Computed values

Crystal & Symmetry & System & Theory & Remark & Result \\
\hline
the reaction OBO* → BO* + O* on Rh(211) & - & - & harmonic transition-state theory on rev-vdW-DF2 & this method missed its lab check on barriers; the barrier may be too low, as DFT didn't follow the whole path & log10 of the forward rate constant in s⁻¹ (200 °C) -2.9; log10 of the forward rate constant in s⁻¹ (300 °C) -0.1; log10 of the forward rate constant in s⁻¹ (400 °C) 1.8; log10 of the backward rate constant in s⁻¹ (300 °C, per site at unit coverages) 2.2 \\
Cu segregated at the Σ3 (111)[1$\bar{1}$0] symmetric tilt grain boundary in fcc Ir & - & A = 0.77 nm² per solute & DFT-r2SCAN & only its sign was checked against measurements & Rice-Wang change in the work of separation per solute atom (negative if embrittling) (solute at its most stable site on either fracture surface) -0.11 eV; change in the work of separation per area (solute at its most stable site on either fracture surface) -0.02 J/m² \\
non-crystalline InGaZnO$_4$ & - & O atom (bonded to 2 In, 1 Ga and 1 Zn; 2.95 Å from the defect) at interstitial H (charge -1; as H on metal; nearest metals Zn at 1.6 Å, Zn at 1.8 Å, Ga at 2.6 Å, Zn at 2.7 Å and In at 3.2 Å) & DFT-r2SCAN & such values missed their lab check; a learned potential made the glass; usually not the lowest form at this charge & quadrupole coupling C_Q of ¹⁷O 1.94 MHz; field-gradient asymmetry η 0.85 \\
gas-phase dissociative electron attachment e⁻ + Si(OH)(OEt) → Si(OEt) + OH⁻ & - & - & ωB97M-V//ωB97X-D3(BJ) & not checked against measurements & thermochemical threshold energy at 0 K 3.67 eV \\
R-type H-MoTe$_2$ homobilayer with AbA BcB registry & - & in-plane lattice strained -1% along both axes, site letters run upward, cations lowercase and anions uppercase & optB86b-vdW & not checked against measurements & electrostatic potential step (vacuum above minus below) -51.0 mV; interlayer shear mode of rigid layers 15.7 cm-1; interlayer breathing mode of rigid layers 24.2 cm-1; splitting of the top two valence bands at K 60 meV; mean electrostatic potential at the upper layer's atoms minus the lower's -47.5 mV \\
B2 RhAl & Pm-3m & r2SCAN structure & r2SCAN+SOC + Boltzmann transport with a constant relaxation time & the same calculation in r2SCAN missed its lab check on Hall coefficients for a constant mean free path; the mean Hall coefficient's sign depends on the scattering that is assumed & ordinary weak-field Hall coefficient at 295 K (negative if electron-like) 1.18 ×10⁻¹⁰ m³/C \\
a-In–Ga–Zn–O with cation ratio In:Ga:Zn = 1:3:2 & - & Zn atom (bonded to 4 O; 2.83 Å from the defect) at an O vacancy (charge +2; the missing O was bonded to 1 In, 1 Ga and 2 Zn; nearest metals In at 2.4 Å, Zn at 2.5 Å, Zn at 2.8 Å, Ga at 3.0 Å and Ga at 3.3 Å) & DFT-r2SCAN & not checked against measurements; a learned potential made the glass; without the cell's charged background, about 0.2 eV higher per unit of positive charge; with the core hole its sign may differ & initial-state Zn 1s binding-energy shift (relative to its element's mean in the defect-free film) 0.64 eV; initial-state Zn 1s binding-energy shift (relative to the same atom without the defect) 0.23 eV \\
Mo(110), with half a layer of O in threefold hollows (2×1) & - & Si atom (in C6H16NSi; bonded to 2 H and N, and to O of the surface) of reacted SiH3(NiPr2) (split into C6H16NSi (on O) and H (on Mo)), coverage 0.89 per nm² & RPBE ΔSCF on r2SCAN+rVV10 geometries & its lab check passed, but had no case like this; other products may be lower & core-level Si 2p3/2 binding energy (from the Fermi level, calibrated to one measured line) 101.27 eV \\
amorphous Al$_2$O$_3$ with 7.2 OH per 100 Å² of surface & - & reaction MoCl5 → MoCl4* + Cl* at a full inhibitor layer of butanoic acid (bound by nPrCOOH + OH* → C4H7O2* + H2O; 4.5 per nm²), less one molecule per cell,, 1.11 nm² supercell & rev-vdW-DF2//r2SCAN+rVV10 & not checked against measurements; one patch of a glass that a learned potential made; the reference layer relaxed to a lower form; the slab has a lower form & reaction energy (from the separated reactants to the adsorbed products) -0.09 eV \\
beta-gallium oxide & C2/m & Zr$_{Ga}$, octahedral Ga site, +1 charge state & DFT-PBEsol & - & on-site force constant of Zr (softest direction) 18.0 eV/Å²; on-site force constant of Zr (intermediate direction) 23.3 eV/Å²; on-site force constant of Zr (stiffest direction) 27.9 eV/Å² \\
ZrSi2-type LuGe$_2$ & - & - & RPBE + Boltzmann transport & the same calculation in r2SCAN missed its lab check & phonon-limited resistivity at 373 K (along a) 30.9 μΩ cm; phonon-limited resistivity at 373 K (along b) 48.8 μΩ cm; phonon-limited resistivity at 373 K (along c) 21.2 μΩ cm; phonon-limited resistivity at 373 K (averaged over directions) 30.0 μΩ cm \\
gas-phase oxidative addition RhCp + CH4 → RhH(CH3)Cp & - & - & transition-state theory with Eckart tunneling on PBE0-D3(BJ)//ωB97X-D3(BJ) & the same calculation in ωB97M-V missed its lab check on rates; needs a change of spin, so may be far slower; may be far slower at low pressure & log10 of the rate constant in cm³ molecule⁻¹ s⁻¹ (100 °C, singlet path, high-pressure limit) -13.6; log10 of the rate constant in cm³ molecule⁻¹ s⁻¹ (200 °C, singlet path, high-pressure limit) -13.4; log10 of the rate constant in cm³ molecule⁻¹ s⁻¹ (300 °C, singlet path, high-pressure limit) -13.2; log10 of the rate constant in cm³ molecule⁻¹ s⁻¹ (400 °C, singlet path, high-pressure limit) -13.0 \\
CoSi$_2$(111) without adsorbates, its outer trilayer consisting of one Co plane between two Si planes & - & O atom (bonded to H and C, and to Si of the surface) of intact adsorbed CF3COOH, adsorbate coverage of 0.91 per nm² & RPBE ΔSCF on r2SCAN+rVV10 geometries & not checked against measurements; at best metastable, as a reacted form is lower & core-level O 1s binding-energy shift (relative to O bonded to H and C in gaseous CF3COOH, after adding the adsorbate-free surface's work function) -2.55 eV \\
Nb(CH$_3$O)_ads → Nb_ads + CH$_3$O_ads step on the Si-terminated NbSi$_2$(10$\bar{1}$2) surface & - & - & harmonic transition-state theory on optB88-vdW//rev-vdW-DF2 & the same calculation in rev-vdW-DF2 missed its lab check on barriers; the surface itself rearranges; a much lower path may exist; an earlier saddle may be higher & log10 of the forward rate constant in s⁻¹ (200 °C) -1.2; log10 of the forward rate constant in s⁻¹ (300 °C) 1.0; log10 of the forward rate constant in s⁻¹ (400 °C) 2.5; log10 of the backward rate constant in s⁻¹ (300 °C, per site at unit coverages) 6.9 \\
substitutional Si_Hf defect at the (010) 180° domain wall of Pca2_1 HfO$_2$ & - & DW type: locally Pbca with tetragonal pattern inverted and no polar-layer offset, charge: 0, defect position in nonpolar parent cell: (0, 0, 0), DW area per defect: 53 Å² & r2SCAN on r2SCAN+rVV10 geometries & not checked against measurements & binding energy to the wall (positive if they attract) 0.009 eV; size of its energy difference between the two domains 0.000 eV \\
α-quartz SiO2(0001) with 9.7 geminal silanols per nm² & - & ordered monolayer of the silanetriol C12H25F3O3Si (O-H* + R-Si(OH)3 → O-Si(OH)2R* + H2O, R = 12,12,12-trifluorododecyl), 4.87 molecules per nm², 1 per cell & r2SCAN+rVV10 on rev-vdW-DF2 geometries & not checked against measurements; the silanes aren't cross-linked; includes a rearrangement of the surface & reaction energy per molecule (from the uncoated surface and the gas, negative if favourable) -1.50 eV \\
gaseous B(OiPr) & - & name: isopropoxoboron & ωB97M-V without VV10//ωB97X-D3(BJ) & not checked against measurements & mean static electronic polarizability 9.13 Å³ \\
clean InP(001)-2×4 with mixed dimers & - & reaction H2O(g) → OH* + H* (dissociative adsorption; OH goes to the In atom and H to the P atom) at the two atoms of one dimer (bare In and bare P), 2.77 nm² cell & transition-state theory on RPBE//r2SCAN+rVV10 & r2SCAN+rVV10 missed its lab check on barriers & log10 of the rate of crossing the barrier in s⁻¹ (from the gas at 1 Torr, per free site, 400 °C) -1.7; log10 of the rate of crossing the barrier in s⁻¹ (from the gas at 1 Torr, per free site, 550 °C) -0.9; log10 of the rate of crossing the barrier in s⁻¹ (from the gas at 1 Torr, per free site, 700 °C) -0.3 \\
Sc & P63/mmc & slip by 1/3[2-1-10] on (0001) & LDA on r2SCAN geometries & not checked against measurements & unstable stacking fault energy (also relaxed sideways) 232 mJ/m² \\
outward diffusion of H at the Ni-terminated δ-Ni2Si(100) surface & - & axes b < a < c, 1.9 H atoms/nm², from its most stable site up to 2.15 Å deep to that on the surface, no tunneling & RPBE + harmonic transition-state theory on rescaled rev-vdW-DF2 geometries and vibrations & not checked against measurements & log10 of the rate constant in s⁻¹ (200 °C) 12.0; log10 of the rate constant in s⁻¹ (300 °C) 12.3; log10 of the rate constant in s⁻¹ (400 °C) 12.4 \\
gas-phase dissociation n-C5H12 → CH3CHCH2CH2CH3 + H & - & parent molecule: pentane & ωB97M-V//ωB97X-D3(BJ) & not checked against measurements & bond dissociation energy at 0 K 4.16 eV \\
diamond cubic silicon & Fd$\bar{3}$m & Cr$_{i}$, Δμ$_i$ = 0 for all elements, relative to the elemental phases & rev-vdW-DF2 with HSE06 band edges & a lower state may be missing; not checked against measurements & formation energy with Fermi level in mid gap 2.04 eV; most stable charge with Fermi level in mid gap 1 e \\
single Mo adatom on one pseudomorphic layer of W grown on Ru(0001) & - & - & transition-state theory on r2SCAN+rVV10 & not checked against measurements; the added element's arrangement is assumed & rate per path of hopping in the easiest direction (25 °C) 1.5e+08 s⁻¹; rate per path of hopping in the easiest direction (100 °C) 1.1e+09 s⁻¹; rate per path of hopping in the easiest direction (250 °C) 1.1e+10 s⁻¹; rate per path of hopping in the easiest direction (400 °C) 3.9e+10 s⁻¹ \\
vapor-phase CF$_3$OCF=CF$_2$ splitting into neutral CF$_2$OCFCF$_2$ and F fragments & - & parent molecule: perfluoro(methyl vinyl ether) & ωB97M-V//ωB97X-D3(BJ) & not checked against measurements & bond dissociation energy at 0 K 5.50 eV \\